{"formula": "reaction Ni(NO)* → Ni* + NO* on Ni/Si-terminated NiSi(010) (axes b < a < c)", "xc": "rev-vdW-DF2", "remark": "this method missed its lab check", "barrier height from the adsorbed reactant to the transition state [eV]": 0.49}
{"formula": "reaction Si2Cl6* → 2 SiCl3* on Ni-terminated δ-Ni2Si(100) (axes b < a < c) precovered with 3.8 CO per nm²", "case": "slab area 1.05 × 10⁻¹⁴ cm² per cell", "xc": "optB88-vdW//rev-vdW-DF2", "remark": "the same calculation in rev-vdW-DF2 missed its lab check on clean surfaces' barriers; the layer rearranges into a higher form than its reference, and a lower one may exist; DFT didn't follow the whole path", "barrier height from the adsorbed reactant to the transition state [eV]": 1.25, "transition-state energy referenced to the vapour-phase reactant [eV]": 0.35}
{"formula": "the reaction Ti(N(CH3)2)4* → Ti(N(CH3)2)3* + N(CH3)2* on Si-terminated C54-TiSi2(111) precovered with 8.8 Si per nm²", "case": "1.82 nm² cell", "xc": "RPBE//rev-vdW-DF2", "remark": "the barrier may be far too high, as the path may not begin at the reactant's lowest pose; the search may have missed a lower arrangement of the layer; the reactant is unbound in this method, so this means little", "barrier height from the adsorbed reactant to the transition state [eV]": 1.00}
{"formula": "the reaction SiH4* → SiH3* + H* on Si-terminated NbSi2(10-12) precovered with 5.2 I per nm²", "case": "1.53 nm² cell", "xc": "optB88-vdW//rev-vdW-DF2", "remark": "the same calculation in rev-vdW-DF2 missed its lab check on clean surfaces' barriers; the layer rearranges into a higher form than its reference, and a lower one may exist; the surface itself rearranges", "barrier height from the adsorbed reactant to the transition state [eV]": 0.27}
{"formula": "reaction MoH2Cp2* → MoH2(Cp)* + (Cp)* on Si-terminated tetragonal MoSi2(112) precovered with 7.3 H per nm²", "case": "slab area 1.65 × 10⁻¹⁴ cm² per cell", "xc": "RPBE//rev-vdW-DF2", "remark": "the surface itself rearranges; the layer rearranges into a higher form than its reference, and a lower one may exist; DFT didn't follow the whole path", "barrier height from the adsorbed reactant to the transition state [eV]": 2.67, "transition-state energy referenced to the vapour-phase reactant [eV]": 2.71}
{"formula": "bond scission in HCO* yielding CH* + O* on Si-terminated HfSi(210) (axes chosen so that b < c < a)", "xc": "r²SCAN+rVV10//rev-vdW-DF2", "remark": "the same calculation in rev-vdW-DF2 missed its lab check", "barrier height from the adsorbed reactant to the transition state [eV]": 0.75}
{"formula": "reaction Ru(cymene)(tmm)* → Ru(CH2C(CH)CH2)(cymene)* + H* on Ru(0001) precovered with 7.5 CO per nm²", "case": "1.59 nm² cell, cymene: p-cymene, tmm: trimethylenemethane", "xc": "optB88-vdW//rev-vdW-DF2", "remark": "the same calculation in rev-vdW-DF2 missed its lab check on clean surfaces' barriers; a lower path may have been missed", "barrier height from the adsorbed reactant to the transition state [eV]": 0.40}
{"formula": "reaction CH3CH(CH2)CH3* → CH3C(CH2)CH3* + H* on Al-terminated θ-CuAl2(001) precovered with 2.7 (Cp) per nm²", "case": "slab area 1.83 × 10⁻¹⁴ cm² per cell", "xc": "RPBE//rev-vdW-DF2", "remark": "the layer rearranges into a higher form than its reference, and a lower one may exist", "barrier height from the adsorbed reactant to the transition state [eV]": 1.42, "E_a,rev (from separately adsorbed products) [eV]": 1.65}
{"formula": "cleavage of chlorine from surface-bound AlH(CH3)Cl, with AlH(CH3) and Cl both staying adsorbed, on Ni2Al3(10-11) terminated by aluminum", "xc": "r²SCAN+rVV10//rev-vdW-DF2", "remark": "the same calculation in rev-vdW-DF2 missed its lab check; an earlier saddle may be higher", "barrier height from the adsorbed reactant to the transition state [eV]": 0.16, "transition-state energy referenced to the vapour-phase reactant [eV]": -2.28}
{"formula": "the reaction SiBr3N(CH3)2* → N(CH3)2* + SiBr3* on Si-terminated ZrSi2(021) (axes c < a < b)", "xc": "rev-vdW-DF2", "remark": "this method missed its lab check; only an estimate, as no saddle converged", "barrier height from the adsorbed reactant to the transition state [eV]": 1.03, "transition-state energy referenced to the vapour-phase reactant [eV]": 0.26}
{"formula": "the reaction AlHCl2* → AlHCl* + Cl* on Al/Cu-terminated η2-CuAl(001) (axes b < c < a)", "xc": "RPBE//rev-vdW-DF2", "barrier height from the adsorbed reactant to the transition state [eV]": 0.27, "transition-state energy referenced to the vapour-phase reactant [eV]": -1.03}
{"formula": "HCOOH* → HCO* + OH* on N(CH3)2-precovered Mo(110) (2.7 N(CH3)2/nm²)", "case": "slab area 1.12 × 10⁻¹⁴ cm² per cell", "xc": "rev-vdW-DF2", "remark": "this method missed its lab check on clean surfaces' barriers", "barrier height from the adsorbed reactant to the transition state [eV]": 0.17, "E_a,rev (from separately adsorbed products) [eV]": 1.77, "change in transition-state energy from the clean surface, with both energies relative to the gas [eV]": 0.04}
{"formula": "the reaction SiH3CH3* → CH3* + SiH3* on Si-terminated CoSi2(111) precovered with 2.7 Me-amd per nm²", "case": "1.49 nm² cell, Me-amd: N,N'-dimethylacetamidinate", "xc": "r²SCAN+rVV10//rev-vdW-DF2", "remark": "the same calculation in rev-vdW-DF2 missed its lab check on clean surfaces' barriers; the layer rearranges into a lower form than its reference; the layer has a lower arrangement that the search missed; counts from the reactant's rearranged layer; the top may be too high, as its layer is in a higher form than the reactant's; the barrier may be too low, as DFT didn't follow the whole path", "barrier height from the adsorbed reactant to the transition state [eV]": 2.13}
{"formula": "reaction Ir(MeCp)(chd)* → Ir(cyclo[C(CH2)CHCHCHCH])(chd)* + H* on Ir(211) precovered with 5.5 H per nm²", "case": "1.82 nm² cell, chd: 1,3-cyclohexadiene", "xc": "r²SCAN+rVV10//rev-vdW-DF2", "remark": "the same calculation in rev-vdW-DF2 missed its lab check on clean surfaces' barriers; an adsorbate's ring lies on the surface, and has nearly left its metal", "barrier height from the adsorbed reactant to the transition state [eV]": 0.47}
{"formula": "splitting of surface-bound BF into adsorbed boron and fluorine atoms on Rh(100)", "xc": "r²SCAN+rVV10//rev-vdW-DF2", "remark": "the same calculation in rev-vdW-DF2 missed its lab check", "barrier height from the adsorbed reactant to the transition state [eV]": 1.66}
{"formula": "the reaction CH2CNH* → CH2CN* + H* on Al/Ru-terminated RuAl(110)", "xc": "rev-vdW-DF2", "remark": "this method missed its lab check", "barrier height from the adsorbed reactant to the transition state [eV]": 1.30, "transition-state energy referenced to the vapour-phase reactant [eV]": -1.30}
{"formula": "reaction AlH(Cp)* → Al(Cp)* + H* on Al-terminated NiAl(100)", "xc": "optB88-vdW//rev-vdW-DF2", "remark": "the same calculation in rev-vdW-DF2 missed its lab check; an adsorbate's ring lies on the surface, and has nearly left its metal", "barrier height from the adsorbed reactant to the transition state [eV]": 0.67}
{"formula": "scission of Si3H8* into SiH3SiH2* and SiH3* on Si-terminated WSi2 (112) in its tetragonal form, precovered with 14.5 silicon atoms per nm²", "case": "slab area 1.24 × 10⁻¹⁴ cm² per cell", "xc": "rev-vdW-DF2", "remark": "this method missed its lab check on clean surfaces' barriers; the surface itself rearranges; the layer rearranges into a lower form than its reference; an adsorbed state may be short-lived; the search may have missed a lower arrangement of the layer", "barrier height from the adsorbed reactant to the transition state [eV]": 0.96}
{"formula": "reaction Ta(Cp)* → Ta(cyclo[CCHCHCHCH])* + H* on Si-terminated TaSi2(10-12) precovered with 11.8 Si per nm²", "case": "slab area 1.53 × 10⁻¹⁴ cm² per cell", "xc": "r²SCAN+rVV10//rev-vdW-DF2", "remark": "the same calculation in rev-vdW-DF2 missed its lab check on clean surfaces' barriers", "barrier height from the adsorbed reactant to the transition state [eV]": 2.26, "E_a,rev (from separately adsorbed products) [eV]": 2.13, "change in transition-state energy from the clean surface, with both energies relative to the gas [eV]": -0.03}
{"formula": "CH3CH(CH2)OH* → CH3C(CH2)OH* + H* on Pt(111)", "xc": "optB88-vdW//rev-vdW-DF2", "remark": "the same calculation in rev-vdW-DF2 missed its lab check", "barrier height from the adsorbed reactant to the transition state [eV]": 0.37}
{"formula": "reaction MoH2(cyclo[CCHCHCHCH])(Cp)* → MoH2(Cp)* + cyclo[CCHCHCHCH]* on Mo/N-terminated β-Mo2N(001)", "xc": "RPBE//rev-vdW-DF2", "remark": "an adsorbate's ring lies on the surface, and has nearly left its metal", "barrier height from the adsorbed reactant to the transition state [eV]": 0.09}
{"formula": "the reaction Ni(tmeda)Cl2* → Ni(CH3N(CH3)CH2CHN(CH3)CH3)Cl2* + H* on Ni(111)", "case": "tmeda: tetramethylethylenediamine", "xc": "RPBE//rev-vdW-DF2", "remark": "may be bound too weakly, as this method favours another spin; the barrier may be far too high, as the path may not begin at the reactant's lowest pose; it probably has a faster way to split; only an estimate, as no saddle converged", "barrier height from the adsorbed reactant to the transition state [eV]": 2.15, "transition-state energy referenced to the vapour-phase reactant [eV]": 1.95}
{"formula": "reaction Co(CH3N(CH3)CH2CHN(CH3)CH3)Cl* → CoCl* + CH3N(CH3)CH2CHN(CH3)CH3* on Co(0001)", "xc": "optB88-vdW//rev-vdW-DF2", "remark": "the same calculation in rev-vdW-DF2 missed its lab check; an earlier saddle may be higher", "barrier height from the adsorbed reactant to the transition state [eV]": 0.77}
{"formula": "elementary step *CH3NH → *CH3N + *H over Sc/Si-terminated ScSi(010) (lattice parameters ordered c < a < b)", "xc": "optB88-vdW//rev-vdW-DF2", "remark": "the same calculation in rev-vdW-DF2 missed its lab check", "barrier height from the adsorbed reactant to the transition state [eV]": 1.61}